We ran HSE06 on a neutral tin-site vacancy (4-fold site) in Sn3Rh4Ca2Sb (space group P-4m2, #115) (30-atom supercell) and found that its N(E) within ~0.4 eV of EF is 0.398 states/eV per atom.
When a neutral As vacancy (site 3 of 3) in Ba2MgCu3As4 (space group P-4m2) (30-atom cell) is calculated with PBEsol, the N(E) within ~0.4 eV of EF is 0.170 states/eV per atom.
We ran rev-vdW-DF2 on AlV3 (space group Pm-3n, #223) and found that its N(E) within ~0.4 eV of EF is 1.484 states/eV per atom, its electron spin polarization in an energy window around EF is -2.54 % and its largest on-site spin moment is 0.118 Bohr magnetons.
When a neutral Se vacancy (site 3 of 3) in Nb2W2S5Se3 (space group Cm) (24-atom cell) is calculated with rev-vdW-DF2, the N(E) within ~0.4 eV of EF is 0.460 states/eV per atom.
We ran HSE06 on cobalt substituting for palladium (site 1 of 3) in AgPd3La4 (space group Pmm2, #25) (1 in every 12 substituted) and found that its N(E) within ~0.4 eV of EF is 0.678 states/eV per atom.
When lead substituting for thallium (site 2 of 2) in TlAuSb (space group Pna21, #33) (1 in every 8 substituted) is calculated with r²SCAN, the N(E) within ~0.4 eV of EF is 0.302 states/eV per atom.
When IrHfGe (space group P63mc, #186) is calculated with r²SCAN, the N(E) within ~0.4 eV of EF is 0.533 states/eV per atom.
When magnesium substituting for scandium (site 2 of 2) in Pd5ZrSc4 (space group P4/mmm, #123) (Mg doping level: 25%) is calculated with PBEsol, the N(E) within ~0.4 eV of EF is 0.691 states/eV per atom.
When LaScGa2 (space group P4/mmm) is calculated with r2SCAN+SOC, the N(E) within ~0.4 eV of EF is 0.579 states/eV per atom.
When a neutral hafnium-on-niobium antisite defect in NbHf3C2Si2 (space group P3m1, #156) (32-atom supercell) is calculated with LDA, the N(E) within ~0.4 eV of EF is 0.389 states/eV per atom.
We ran r²SCAN on GaYLa2N (space group P4/mmm, #123) and found that its N(E) within ~0.4 eV of EF is 0.469 states/eV per atom.
When rhodium substituting for aluminum in gamma′-AlNi3 (space group Pm-3m, #221) (1 in every 8 substituted) is calculated with PBEsol, the N(E) within ~0.4 eV of EF is 1.037 states/eV per atom, the electron spin polarization in an energy window around EF is -20.50 %, the total magnetization of the cell is 6.316 Bohr magnetons and the largest on-site spin moment is 0.563 Bohr magnetons.
We ran HSE06 on MoW3Ge4Si4 (space group P4mm, #99) and found that its N(E) within ~0.4 eV of EF is 0.104 states/eV per atom.
When Si substituting for C in Mn4C (space group Pm-3m) (1 in 7) is calculated with r²SCAN, the N(E) within ~0.4 eV of EF is 0.735 states/eV per atom, the electron spin polarization in an energy window around EF is -40.03 %, the total magnetization of the cell is 99.64 Bohr magnetons and the largest on-site spin moment is 4.179 Bohr magnetons.
When PbO2 (space group Pnma, #62) is calculated with HSE06 (remark: doubtful: the average over energy may be far from the value at the Fermi level itself, and can even change the other way), the N(E) within ~0.4 eV of EF is 0.161 states/eV per atom.
When RhMoZrHf (space group F-43m, #216) is calculated with HSE06, the N(E) within ~0.4 eV of EF is 0.548 states/eV per atom.
When Sc2CoGa (space group P4/mmm) is calculated with r²SCAN, the N(E) within ~0.4 eV of EF is 0.443 states/eV per atom, the electron spin polarization in an energy window around EF is 22.43 % and the largest on-site spin moment is 1.479 Bohr magnetons.
When silver substituting for gold in ZnAuY2 (space group P4/mmm, #123) (1 in every 8 substituted) is calculated with r²SCAN, the N(E) within ~0.4 eV of EF is 0.629 states/eV per atom.
We ran PBEsol on SrRuIrSi2 (space group I-4m2) and found that its N(E) within ~0.4 eV of EF is 0.419 states/eV per atom.
When lead substituting for tin (site 3 of 3) in Sn4AlAg3Ca2 (space group C222, #21) (1 in every 12 substituted) is calculated with r2SCAN+SOC, the N(E) within ~0.4 eV of EF is 0.209 states/eV per atom.
When Ni3Co3IrMo (space group P-4m2, #115) is calculated with PBEsol, the N(E) within ~0.4 eV of EF is 1.347 states/eV per atom, the electron spin polarization in an energy window around EF is -14.24 % and the largest on-site spin moment is 0.874 Bohr magnetons.
When tin substituting for aluminum in AlGaNAs (space group Pmn21, #31) (1 in every 8 substituted) is calculated with mBEEF, the N(E) within ~0.4 eV of EF is 0.118 states/eV per atom.
We ran r2SCAN-L on Sc4SiAsS2 (space group P2/m, #10) and found that its N(E) within ~0.4 eV of EF is 0.289 states/eV per atom.
When a neutral copper-site vacancy (site 1 of 3) in Cu3IrMg4 (space group P4/mmm, #123) (32-atom supercell) is calculated with PBEsol, the N(E) within ~0.4 eV of EF is 0.377 states/eV per atom.
When vanadium substituting for tantalum (site 1 of 4) in WTa15 (space group Pm-3m, #221) (1 in every 30 substituted) is calculated with rev-vdW-DF2, the N(E) within ~0.4 eV of EF is 1.273 states/eV per atom.
When hafnium substituting for niobium in L10 IrNb (1 in every 16 substituted) is calculated with HSE06, the N(E) within ~0.4 eV of EF is 0.649 states/eV per atom.
We ran HSE06 on Sn2AgPdBa (space group Cmme, #67) and found that its N(E) within ~0.4 eV of EF is 0.422 states/eV per atom.
We ran r²SCAN on Ba substituting for Ca (next to 6 Ge) in CaInGe (space group P63/mmc) (1 in 12) and found that its N(E) within ~0.4 eV of EF is 0.194 states/eV per atom.
When YPt2Ge (space group Pnma) is calculated with PBEsol, the N(E) within ~0.4 eV of EF is 0.365 states/eV per atom.
When ruthenium substituting for hafnium (15-fold site) in AlHf3N (space group Cmcm, #63) (1 in every 18 substituted) is calculated with PBEsol, the N(E) within ~0.4 eV of EF is 0.505 states/eV per atom.
We ran PBEsol on a neutral zirconium-on-yttrium antisite defect in Zr3ScY2N6 (space group C2/m, #12) (36-atom supercell) and found that its N(E) within ~0.4 eV of EF is 0.232 states/eV per atom.
We ran optPBE-vdW on Ag3Cu2Ni6Ir (space group Immm, #71) and found that its N(E) within ~0.4 eV of EF is 1.276 states/eV per atom, its electron spin polarization in an energy window around EF is -18.20 % and its largest on-site spin moment is 0.301 Bohr magnetons.